HSE06 with charged-cell correction predicts that 10^20.55 cm⁻³ Nb-doped MoS2 from growth at 1100 °C and anion share 0.8 has an acceptor energy level of 0.167 eV.
VASP (PBEsol with hybrid band edges) predicts that cubic GaN doped with beryllium to a concentration of 10^15 cm⁻³ and annealed at 1000 °C after growth at 1000 °C, anion share 1 and a hydrogen pressure of 10^0 bar (remark: hydrogen from H2 or its compound with the anion, whichever gives it the lower chemical potential) has an acceptor energy level of 0.127 eV.
HSE06 (33% exact exchange in cubic BN) with charge corrections predicts that BAs, doped with 10^18.73 cm⁻³ Be, grown at 900 °C with anion share 0.5 has an acceptor energy level of 0.0488 eV.
HSE (25% exact exchange, 33% in cubic BN) predicts that a solid solution of 25 mol% BP in BAs, Si-doped at a level of 10^17.44 cm⁻³, after growth at 900 °C with anion share 0 has an acceptor energy level of 0.0573 eV.
VASP (PBEsol with hybrid band edges) predicts that Ga-doped 4H-SiC (N_Ga = 10^20 cm⁻³, T_growth = 2150 °C, anion share = 0.8) has an acceptor energy level of 0.454 eV, a log₁₀(solubility/cm⁻³) of 19.26 and a supersaturation expressed as a chemical potential difference of 0.574 eV.
HSE (33% exact exchange) with charged-cell correction predicts that ZnO, doped with 10^15.3 cm⁻³ Li, grown at 950 °C with anion share 1 and 10^0 bar of hydrogen, annealed at 950 °C (remark: hydrogen from H2 or its compound with the anion, whichever gives it the lower chemical potential) has an acceptor energy level of 0.499 eV.
VASP (PBEsol with hybrid band edges) predicts that 10^18.5 cm⁻³ Zn-doped Cu2O from growth at 900 °C and anion share 1 has an acceptor energy level of 0.145 eV and a log₁₀ of the charge carried by compensating defects in e per cm³ of 19.35.
Our DFT code (r2SCAN) gives Ga2O3, doped with 10^16 cm⁻³ Mg, grown at 750 °C with anion share 1 and 10^0 bar of hydrogen, annealed at 750 °C (remark: hydrogen from H2 or its compound with the anion, whichever gives it the lower chemical potential) an acceptor energy level of 0.385 eV.
VASP (PBEsol) predicts that a cubic AlN crystal with 10^16 magnesium atoms per cubic centimeter, grown at a temperature of 960 °C and an anion share of 1 has an acceptor energy level of 0.252 eV.
HSE (33% exact exchange) with charged-cell correction predicts that 10^19.1 cm⁻³ Li-doped SnS from growth at 400 °C and anion share 1 has an acceptor energy level of 0.00139 eV.
HSE06 with charged-cell correction gives a 4H-SiC crystal grown in hydrogen (10^−1 bar, 2000 °C, anion share 1) with Al incorporated at 10^19 cm⁻³ and then heat-treated at 1200 °C (remark: hydrogen from H2 or its compound with the anion, whichever gives it the lower chemical potential) an acceptor energy level of 0.213 eV.
HSE (33% exact exchange) with charged-cell correction gives GeO2–SnO2 alloy (45% SnO2) doped with Al to 10^15.85 cm⁻³ and grown at 1000 °C, anion share 0.66 and a hydrogen partial pressure of 10^−4 bar (remark: hydrogen from H2 or its compound with the anion, whichever gives it the lower chemical potential) an acceptor energy level of 0.915 eV.
HSE (25% exact exchange in Si, 33% in Ge) gives annealed Ga-doped Si (Ga content 10^19.4 cm⁻³, growth temperature 1200 °C, hydrogen pressure during growth 10^−1.5 bar, annealing temperature 650 °C) an acceptor energy level of 0.0513 eV.
HSE (33% exact exchange) gives Li-doped CuGaSe2 (10^19 cm⁻³) grown at 600 °C with an anion share of 1 and a Cu share of 1 an acceptor energy level of 0.0408 eV.
HSE (33% exact exchange) gives sodium-doped SnSe with a dopant concentration of 10^19.9 cm⁻³, grown at 700 °C with anion share 1 and a hydrogen partial pressure of 10^−3 bar an acceptor energy level of 0.00300 eV.
HSE (33% exact exchange) with PBEsol spin-orbit shift predicts that 10^17.9 cm⁻³ Li-doped CuI from growth at 100 °C and anion share 0.8 has an acceptor energy level of 0.150 eV.
VASP (PBEsol with hybrid band edges) predicts that Mg-doped CuScO2 (10^15 cm⁻³) grown at 1100 °C with an anion share of 0 and a Cu share of 1 has an acceptor energy level of 0.256 eV.
HSE (33% exact exchange) with PBEsol spin-orbit shift predicts that 10^16.75 cm⁻³ As-doped CdTe from growth at 1000 °C and anion share 0.2 has an acceptor energy level of 0.0821 eV.
HSE (25% exact exchange in Si, 33% in Ge) predicts that 700 °C-grown Ge with 10^20.05/cm³ Ga doping and 10^20/cm³ Sn co-doping has an acceptor energy level of 0.00983 eV.
HSE (33% exact exchange) with PBEsol spin-orbit shift gives 10^20.56 cm⁻³ Be-doped GaSb from growth at 700 °C and anion share 0.9 an acceptor energy level of 0.0107 eV.
HSE (25% exact exchange in Si, 33% in Ge) predicts that annealed B-doped Si (B content 10^19.3 cm⁻³, growth temperature 1200 °C, hydrogen pressure during growth 10^0 bar, annealing temperature 600 °C) has an acceptor energy level of 0.0283 eV.
HSE (25% exact exchange in Si, 33% in Ge) gives 800 °C-grown Si_(1−x)Ge_x:Ga (x = 8%, Ga concentration 10^20.7 cm⁻³) an acceptor energy level of 0.0480 eV.
VASP (PBEsol) gives cubic BN doped with beryllium to a concentration of 10^19.78 cm⁻³ and annealed at 700 °C after growth at 900 °C, anion share 0.5 and a hydrogen pressure of 10^−1 bar (remark: hydrogen from H2 or its compound with the anion, whichever gives it the lower chemical potential) an acceptor energy level of 0.174 eV.
HSE (25% exact exchange in Si, 33% in Ge) predicts that GeSi:Ga,Sb (10% Si, N_Ga = 10^20.45 cm⁻³, N_Sb = 10^20 cm⁻³, T_growth = 900 °C) has an acceptor energy level of 0.0140 eV.
HSE (33% exact exchange) gives cubic-phase GaN containing 10^15 magnesium atoms/cm³ and 10^19 indium atoms/cm³, grown in 10^0 bar of hydrogen at 1020 °C (anion share 1) and subsequently heat-treated at 1020 °C (remark: hydrogen from H2 or its compound with the anion, whichever gives it the lower chemical potential) an acceptor energy level of 0.351 eV.
HSE (33% exact exchange) with PBEsol spin-orbit shift predicts that 10^19.95 cm⁻³ Zn-doped AlSb from growth at 900 °C and anion share 0.6 has an acceptor energy level of 0.0337 eV.
Our DFT code (r2SCAN) predicts that CuInSe2, doped with 10^20.7 cm⁻³ Zn, grown at 950 °C with anion share 0.85 and copper share 1 has an acceptor energy level of 0.0386 eV, a log₁₀(solubility/cm⁻³) of 21.44 and a supersaturation expressed as a chemical potential difference of -0.212 eV.
HSE (33% exact exchange) defect calculations predicts that 10^17.8 cm⁻³ Mg-doped InP from growth at 950 °C and anion share 0.7 has an acceptor energy level of 0.0331 eV.
VASP (PBEsol) predicts that nitrogen-doped GeO2 with a dopant concentration of 10^16.7 cm⁻³, annealed at 1000 °C after growth at 1200 °C, an anion share of 0.9 and a hydrogen partial pressure of 10^0 bar (remark: hydrogen from H2 or its compound with the anion, whichever gives it the lower chemical potential) has an acceptor energy level of 0.883 eV.
HSE06 with PBEsol spin-orbit shift gives cadmium-doped GaSe with a dopant concentration of 10^18.1 cm⁻³, annealed at 575 °C after growth at 900 °C, an anion share of 1 and a hydrogen partial pressure of 10^−2 bar an acceptor energy level of 0.256 eV.
HSE (33% exact exchange) with PBEsol spin-orbit shift gives zinc-doped GaSb with a dopant concentration of 10^19.38 cm⁻³, annealed at 400 °C after growth at 600 °C, an anion share of 0.6 and a hydrogen partial pressure of 10^−1 bar an acceptor energy level of 0.0106 eV.
HSE (33% exact exchange) with PBEsol spin-orbit shift gives 400 °C-annealed InAs with a GaAs content of 47% and cadmium doping of 10^18.45 cm⁻³ (growth conditions: 600 °C, anion share 0.2, 10^−1 bar hydrogen) an acceptor energy level of 0.0262 eV.